Computed values

| Compound | Space group | Method | Absorptive part ε2 of the interband dielectric function averaged from 800 to 2500 nm |
|---|---|---|---|
| IrNb3Te6 | P6322 | DFT-r2SCAN | 19 |